## C substituting for Si at the Σ5 (210)[001] symmetric tilt grain boundary in diamond-cubic Si, substituting on the most compressed Si site, charge 0, one solute atom per 0.99 nm²
r2SCAN meta-GGA results
remark: not checked against measurements
energy change on moving the solute from a substitutional site in bulk Si to the segregation site: -0.43 eV